DFT results

Q: What does DFT (r2SCAN) give for Al at the (11-21)[1-100] symmetric tilt grain boundary in hcp Ru (substituting for Ru 1.9 Å from the boundary plane, one solute atom per 0.84 nm²) (remark: this method missed its lab check)?
A: The solute segregation energy, referenced to a substitutional site in bulk Ru (negative values favour segregation) is -0.32 eV.